DFT results

reaction Rh(C2H4)2(Cp)* + O* → Rh(C2H4)2* + cyclo[CH(O)CHCHCHCH]* on Rh(111) precovered with 10.2 O per nm², 1.57 nm² cell
functional: harmonic transition-state theory on optB88-vdW//rev-vdW-DF2
remark: the same calculation in rev-vdW-DF2 missed its lab check on clean surfaces' barriers; includes a transfer of charge that depends on the cell, and is probably overstated; only an estimate, as no saddle converged; may be too fast, as any rise to the separated fragments isn't counted
log₁₀(k_1/s⁻¹), forward step, per site with θ = 1 for each adsorbed reactant, T = 200 °C: -1.4
log₁₀(k_1/s⁻¹), forward step, per site with θ = 1 for each adsorbed reactant, T = 300 °C: 1.2
log₁₀(k_1/s⁻¹), forward step, per site with θ = 1 for each adsorbed reactant, T = 400 °C: 3.1

H-terminated Si(100)-(2×1) (one H per dimer atom), etch step H2O2(g) → H2O (near the surface, with no covalent bond to it) + O (on the site's neighbour Si and a further Si), with the surface's Si-Si and P-Si parted (the first reaction of H2O2 near the Si-Si back bond of (*Si)2(*SiH)SiH; doped with P; P in place of a subsurface Si, two bonds from the site), 1.18 nm² cell
functional: RPBE//r2SCAN+rVV10
remark: not checked against measurements; a state is metallic, and so sensitive to the k-mesh
energy of adsorption before reaction (negative = favourable): 0.14 eV

gas-phase dissociative ionization e⁻ + PtHMe(cod) → PtH(cod)⁺ + CH3 + 2 e⁻, cod: 1,5-cyclooctadiene
functional: B2GP-PLYP-D3(BJ)//ωB97X-D3(BJ)
remark: not checked against measurements
thermochemical threshold at 0 K: 9.15 eV

Ti substituting for Si at the coincidence interface of tetragonal MoSi₂(110) with Ta-terminated WC-type TaN(0001), one solute atom per 0.71 nm², matched at 4:9 surface cells, rotated by 0.1°, TaN strained by 2.8% and 2.5%
functional: GGA-PBEsol
remark: the same calculation in r2SCAN missed its lab check; an idealized interface, with no sites tried inside the TaN; the conductor would break within itself first
ΔW_sep per solute atom (Rice-Wang), solute on the MoSi₂ fracture surface, negative for embrittlement: -0.40 eV

Hf(NEtMe)4 adsorbed on hydroxylated wurtzite ZnO(0001), with 5.6 bridging OH per nm², coverage 0.69 per nm², intact
functional: rev-vdW-DF2//r2SCAN+rVV10
remark: not checked against measurements; the slab has an unscreened polarization field; a bond of the surface opens
electronic adsorption energy ΔE_ads, exothermic negative: -2.27 eV

clean MgO(100) slab, gain peak (mostly the rock of CH3 bonded to N; the lower in wavenumber of 2 such) in the infrared difference spectrum (after less before, reacting groups only, field normal to the surface, 20 cm-1 line width) of the step SiMe3(NMe2) → SiMe3* + NMe2*, 1.4 nm² cell
functional: r2SCAN+rVV10
remark: such values missed their lab check in r2SCAN+rVV10; the product may have lower forms
wave number (harmonic): 1134 cm-1

amorphous In-Zn oxide (In:Zn = 1:1), O atom (neighbours Zn at 1.89 Å (which has 4 O), Zn at 1.96 Å (5 O), In at 2.06 Å (5 O)), defect-free, quenched sample 5, 1 eV broadening, energy scale calibrated to ZnO's measured peak
functional: r2SCAN with half a core hole
remark: not checked against measurements; a learned potential made the glass
X-ray absorption cross-section σ at O K-edge peak 1 of 3: 0.87 Mb
σ_peak (O K-edge, 2nd of 3 peaks): 1.09 Mb
oxygen K-edge X-ray absorption cross section at peak 3 of 3: 0.56 Mb

ZnTe, Sc_Zn center
functional: r2SCAN+rVV10
nearest-neighbour Sc–Te distance, charge state 0: 2.79 Å
distance of the Sc atom from the lattice site, charge 0: 0.08 Å
nearest-neighbour Sc–Zn distance, charge state -1: 2.66 Å
distance of the Sc atom from the lattice site, charge -1: 0.33 Å

boron-doped amorphous silica (4 B per 15 Si, Si₃₀B₈O₇₂ supercell), reaction Si-O + HCl → Si-Cl + H-O of one molecule with one Si-O bond, at one 1.63 Å bond picked for a low product, with the attacked Si bonded to 4 O, and the leaving O to 1 B and 1 Si at an angle of 137° to the bond
functional: transition-state theory on r2SCAN+rVV10
remark: not checked against measurements; the glass is a bond-switching model; may be several orders of magnitude too high; rough, as the saddle's unstable mode wasn't resolved; no tunnelling or back reaction
log10(k/s⁻¹) at 25 °C, with the molecule already next to the bond: 4.6
log10(r/s⁻¹) for the per-bond rate r at 25 °C and an equilibrium gas pressure of 1 bar: -14.0

bare Pt(111), ordered monolayer of the phosphonic acid C6H6F9O3P (R-PO(OH)2 → RPO3H* + ½ H2, R = 1H,1H,2H,2H-perfluorohexyl), 3 molecules per nm², 1 per cell
functional: rev-vdW-DF2
remark: this kind of calculation missed its lab check; such changes were mostly too negative
WF shift vs. uncoated substrate: -0.15 eV

W on Ga's site with added H near the interface of amorphous Al2O3 on β-Ga2O3(-201), 2.3 Å into the β-Ga2O3 from interface 1
functional: HSE06 hybrid DFT
remark: one site in one model; the passivant doesn't stay bonded at the defect; its depth differs with its charge; not checked against measurements
passivation reaction energy (negative if exothermic) exchanging atoms with H2 molecules (Fermi level at mid-gap of β-Ga2O3): -0.92 eV

monoclinic ZrO2 (P21/c), Cl on O's site next to Y on Zr's site, charge -1, spin 1/2, on the O site with 3 Zr at a mean 2.09 Å, about C1 symmetry, nucleus: Zr with 6 O at 2.09 to 2.29 Å and 1 Cl at 2.46 Å, with the most spin
functional: DD-PBE0 on HSE06 geometries
remark: hardly checked against measurements for such a metal; much of the isotropic part may be the PAW potential's error; the isotropic part is numerically unsure by about 3 MHz; the orbital term is left out, and may be large; the isotropic part lacks core polarization
isotropic component of the ⁹¹Zr hyperfine tensor: 67.9 MHz

Nb, Fe_Nb center
functional: RPBE
remark: the same calculation in PBEsol missed its lab check
trace of the relaxation volume tensor: -7.9 Å3
biaxial strain coefficient of the formation energy, (110) plane, tensile strain positive: 42 meV/%
strain derivative of the defect formation energy under uniaxial tension along [100]: 24 meV/%

Al₂O₃ layer on the (001) surface of silicon, O atom (bonded to 1 Si at 1.61 Å and 1 Al at 1.76 Å with an angle of 131°; 3.0 Å from the defect's centre; 0.2 Å into the amorphous Al2O3 from the interface) at a Si dangling bond (backed by two Si and one O) with P in place of the Si (charge -1; spin moment 1 μB; 0.8 Å into the Si from the interface) in a stack
functional: r2SCAN ΔSCF on HSE06 geometries
remark: atoms' shifts narrowly missed their lab check; one small model of the interface; the mean of any spin-split line; includes a wider rearrangement of the stack
O 1s binding energy shift with respect to the same atom without the defect: -1.20 eV

AlN(101̄0) surface with each top-layer Al capped by one NH₂ and each top-layer N by one H, band of the bend of NH bonded to Al and Hf (mixed with the antisymmetric Al-N stretch of NH bonded to three Al; the lower in wavenumber of 2 such; one mode per cell) at the reacting site before the step N-H* + N-Hf(NH2)3* → (N)2Hf(NH2)2* + NH3 (earlier: HfCl4 binds at N-H and loses Cl as HCl, then NH3 replaces the grafted group's Cl with NH2, releasing HCl (three times)), 0.9 nm² cell
functional: rev-vdW-DF2
remark: not checked against measurements; less sure, as it couples to atoms that were held
surface-normal component of the infrared intensity per cell: 1.5 km/mol

amorphous mixed oxide of indium, gallium and zinc in the atomic proportions 3:2:1, O atom (bonded to 4 In at 2.06 to 2.20 Å), defect-free, quenched sample 6
functional: LAK on r2SCAN geometries
remark: such values missed their lab check; a learned potential made the glass
C_Q(¹⁷O): -0.96 MHz

zircon-type HfSiO₄, F_O–Si_Hf, charge +1, atom: O with 2 Si at 1.67 to 1.70 Å and 1 Hf at 2.20 Å, 1.7 Å from the defect
functional: PBEsol ΔSCF on r2SCAN geometries
remark: such values missed their lab check
O 1s core-level shift relative to the perfect crystal: 1.70 eV

θ-Al₂O₃ (C2/m, no. 12), Hᵢ center, charge -1, Cs symmetry, atom: the defect's H, with 2 Al as neighbours
functional: r2SCAN meta-GGA
angle between two H–Al bonds at the central hydrogen atom: 106 °

GaN, Ge_Ga–Li_Ga, charge +1, spin 1, about C1 symmetry
functional: r2SCAN on HSE06 geometries
N↑ − N↓ summed over all Ga atoms: -0.05 electrons
N↑ − N↓ summed over all Ge atoms: 0.00 electrons
N↑ − N↓ summed over all Li atoms: 0.05 electrons
N↑ − N↓ summed over all N atoms: 2.00 electrons

WF₆ adsorbate on a bare diamond(100) slab, symmetric (2×1) dimer reconstruction, coverage 0.99 per nm², reacted: split into WF4 (on C) and 2 × F (on C), 2 W-F bonds opened
functional: r2SCAN+rVV10
remark: this method missed its lab check; other products may be lower
reactive adsorption energy from the gas (negative if exothermic): -2.15 eV

W monomer at a close-packed step on Pd(100)
functional: r2SCAN+rVV10
remark: this method missed its lab check on barriers; the adatom is metastable, as it's lower once it enters or rearranges the surface; the slab's magnetism may be an artefact
migration barrier along the step bottom, by hopping: 1.188 eV

α-cristobalite SiO₂(101) surface with 4.9 single silanol groups per nm², band of the Si-O stretch of OH bonded to Si (mixed with the motion of the slab's own bonds; bend of OH bonded to Si; the lower in wavenumber of 2 such; one mode per cell) at the reacting site after the step O-HfI3* + H2S → O-HfI2(SH)* + HI (earlier: HfI4 binds at O-H and loses I as HI), 1.6 nm² cell
functional: GGA-PBEsol
remark: such values missed their lab check in r2SCAN+rVV10; the product may have lower forms
wave number (harmonic): 933 cm-1

amorphous mixed oxide of indium, gallium and zinc in the atomic proportions 5:1:6, In atom (bonded to 5 O; 2.97 Å from the defect) at an O vacancy holding one H (charge -1; as H on metal; the missing O was bonded to 3 In and 1 Ga; nearest metals In at 2.2 Å, In at 2.6 Å, Ga at 2.7 Å, In at 2.8 Å and In at 3.3 Å)
functional: r2SCAN meta-GGA
remark: not checked against measurements; a learned potential made the glass; it may ionize in a larger cell; metals trap two of the electrons, and in HSE06 such forms are almost never as stable as charge +1; without the cell's charged background, about 0.2 eV higher per unit of positive charge; with the core hole its sign may differ
In 1s BE shift (initial state only) vs. mean In BE of the defect-free film: -0.26 eV
ΔE_B(In 1s, initial state) with respect to the same site in the defect-free cell: -0.37 eV

rutile GeO₂ (P4₂/mnm, no. 136), Os_Ge center, charge +2, atom: O with 2 Ge at 1.90 to 1.97 Å and 1 Os at 1.92 Å, 1.9 Å from the defect
functional: PBEsol ΔSCF on r2SCAN geometries
remark: such values missed their lab check; less sure, as charge may have moved towards the hole
O 1s core-level shift relative to the perfect crystal: 0.80 eV

Ni2Al3 (P-3m1), Cr migration by the vacancy mechanism, on Al's site, paired with a vacancy of Al
functional: RPBE on r2SCAN geometries
remark: not checked against measurements
E_b(solute–vacancy), with E_b > 0 for attraction: 0.05 eV

Ru(101̄0) (clean surface), ordered monolayer of the carboxylic acid C13H26O2 (R-COOH → RCOO* + ½ H2, R = dodecyl), 4.36 molecules per nm², 1 per cell
functional: rev-vdW-DF2
gauche defect count of the molecular tails: 0 per cell
average number of bonds to the surface: 2 per molecule
mean bonding distance between oxygen in the molecule and ruthenium in the surface: 2.06 Å

oxygen-vacancy–hydrogen complex near the interface of an amorphous ZrO₂ film on amorphous Al₂O₃, 0.1 Å into the amorphous Al2O3 from interface 1
functional: TASK
remark: one site in one model; the passivant doesn't stay bonded at the defect; the defect moves or rebonds away from this site; includes a wider rearrangement of the stack; the same calculation in HSE06 missed its lab check
E(+3/+1) − E_V, with E_V of amorphous ZrO₂: 3.28 eV

bare Co(0001), ordered monolayer of the phosphonic acid C11H26NO3P (R-PO(OH)2 → RPO3H* + ½ H2, R = 11-aminoundecyl)
functional: optB88-vdW on rev-vdW-DF2 geometries
remark: not checked against measurements; a small difference, which magnifies errors
incremental reaction energy per added molecule (3.17 → 3.81 nm⁻², negative if exothermic): -2.8 eV
incremental reaction energy per added molecule (3.81 → 4.76 nm⁻², negative if exothermic): -3.5 eV

α-Ga₂O₃ (R-3c) with 1.56 at.% of the Ga sublattice occupied by Zr (6.5×10^20 cm^-3), periodic array of neutral dopants, at the undoped r2SCAN lattice, no spin-orbit coupling
functional: r2SCAN meta-GGA
remark: not checked against measurements
centre of the Zr d level in the conduction band measured from the top of the valence band: 5.42 eV
E_min − E_VBM for the Zr d level in the conduction band: 5.35 eV
energy above the valence band edge of the top of the Zr d level in the conduction band: 5.59 eV
occupied fraction of the conduction-band zirconium d level: 0.0 %
weight on the Zr site of the Zr d level in the CB: 68 %

wurtzite GaN containing 33.3 at.% lutetium relative to total cations, (0001) film at +2% biaxial strain, one quasi-random Ga32Lu16N48 cell, lowest unconstrained path found for polarization reversal in 48 formula units
functional: HSE06 on r2SCAN+rVV10 geometries
remark: not checked against measurements
switching barrier E_b: 59.6 meV per formula unit

reaction Ru(Me-amd)2(CO)2* → Ru(CH3NC(CH3)NCH2)(Me-amd)(CO)2* + H* on Al-terminated RuAl(100) precovered with 4.3 C2H5 per nm², 1.61 nm² cell, Me-amd: N,N'-dimethylacetamidinate
functional: RPBE//rev-vdW-DF2
transition-state energy relative to the gas-phase reactant: 4.48 eV

an extra Rh atom in amorphous MgAl2O4, charge +1, mean over cells
functional: HSE06 on r2SCAN geometries
remark: not checked against measurements; a learned potential made the glass; a lower path may be missing
migration barrier over 10 Å from the lowest-energy site: 2.16 eV